DFT results

Calculations on CdZn2STe2 in Cm with MACE-MPA-0 (machine-learned potential) yield a formation energy of -0.5 eV/atom.

Calculations on F2I2PbSr in R-3m with WC (remark: doubtful: it includes the strain energy of another functional's geometry) yield a formation energy of -2.2 eV/atom.

With rev-vdW-DF2, we obtain for AlB5N6 in Pm a formation energy of -1.2 eV/atom.

Calculations on Ge2NbSi2Ti in C2 with SevenNet-l3i5 (machine-learned potential) yield a formation energy of -0.5 eV/atom.